First-principles data

Compound; Symmetry; Case; Method; Work function [eV]
In₃Nb₁₂Ta(101) surface; Pmmm; -; r²SCAN; 4.2
As₂InSe₆(001) surface; C2/c; -; r2SCAN+rVV10; 5.5
TbNi2Ir3; P6/mmm; (21-32) surface, no spin; r²SCAN; 4.5
SnTaTi₂(130) surface; Cmcm; -; r²SCAN; 4.0
Be₂Mo₂Ta(211) surface; P4/mbm; -; r²SCAN; 4.4
Dy2CO; C2/c; (001) surface; r²SCAN; 2.9
Hf₂Sn(013) surface; Pnma; -; r²SCAN; 4.1
ZrTi3C4; Cmmm; (201) surface; r²SCAN; 4.4